Within HSE06, Sr5P3H (space group P63/mcm) is found to have a computed smallest direct band-gap energy Eg,dir of 1.56 eV and a computed band gap including spin-orbit coupling of 1.46 eV.

LaYCo2O6 (space group Pmc21) was studied in HSE06, where its computed smallest direct band-gap energy Eg,dir equals 2.99 eV and its computed band gap including spin-orbit coupling equals 2.99 eV.

Ca2TmBiO6 (space group R3) was studied in HSE06 (remark: 4f levels left out), where its computed smallest direct band-gap energy Eg,dir equals 3.90 eV, its computed band gap including spin-orbit coupling equals 3.74 eV and its computed direct band gap with SOC equals 3.91 eV.

Within r²SCAN+rVV10, PbSn2I6 (space group R-3m) is found to have a computed smallest direct band-gap energy Eg,dir of 2.10 eV and a computed band gap including spin-orbit coupling of 1.55 eV.

V2Co2GaSb (space group I-42d) was studied in HSE06, where its computed smallest direct band-gap energy Eg,dir equals 1.36 eV, its computed band gap including spin-orbit coupling equals 1.33 eV and its computed direct band gap with SOC equals 1.33 eV.

Within HSE06, RbAgSe3 (space group C2/c) is found to have a computed smallest direct band-gap energy Eg,dir of 1.68 eV and a computed band gap including spin-orbit coupling of 1.14 eV.

Within HSE06, SiP2O7 (space group P63/m) is found to have a computed smallest direct band-gap energy Eg,dir of 8.19 eV and a computed band gap including spin-orbit coupling of 8.19 eV.

Within HSE06, MgMn2O4 (space group Imma) is found to have a computed smallest direct band-gap energy Eg,dir of 1.94 eV.

Within HSE06, Tl3Tb2ErSe6 (space group C2/m) (remark: 4f levels left out) is found to have a computed smallest direct band-gap energy Eg,dir of 2.21 eV, a computed band gap including spin-orbit coupling of 1.62 eV and a computed direct band gap with SOC of 1.98 eV.

Ba2SrY2Cu2PtO10 (space group C2/m) was studied in r²SCAN+U, where its computed smallest direct band-gap energy Eg,dir equals 2.00 eV and its computed band gap including spin-orbit coupling equals 1.81 eV.

Within r2SCAN, Na2LaAtO6 (space group R-3) is found to have a computed smallest direct band-gap energy Eg,dir of 1.98 eV, a computed band gap including spin-orbit coupling of 1.74 eV and a computed direct band gap with SOC of 2.03 eV.

Within HSE06, CoAs2 (space group P21/c) is found to have a computed smallest direct band-gap energy Eg,dir of 0.40 eV, a computed band gap including spin-orbit coupling of 0.27 eV and a computed direct band gap with SOC of 0.40 eV. When CoAs2 (P21/c) is measured, the band gap is 0.35 eV (thermal gap, approximate).